{"compound": "AlSn", "space_group": "P-6m2", "system": "[0001] axis strained uniaxially by -4.5%", "method": "DFT-LDA", "mean density of states in a window of roughly ±0.2 eV centred on EF [states/eV per atom]": 0.371, "uniaxial stress (+ tensile, − compressive) [GPa]": -5.850}